## low-cristobalite SiO2(101) (single-silanol coverage: 4.9 nm⁻²), band of the O-H stretch of weakly hydrogen-bonded OH bonded to Si (the lower in wavenumber of 2 such; 2 modes per cell) at the reacting site before the step O-SiMe3* + Sn(NMe2)4 → O-Sn(NMe2)3* + SiMe3(NMe2) (earlier: SiMe3(NMe2) binds at O-H and loses NMe2 as HNMe2), cell area 1.6 nm²
r2SCAN+rVV10 results
remark: such values missed their lab check in r2SCAN+rVV10; rough for a hydrogen-bonded group
Morse-corrected vibrational frequency: 3498 1/cm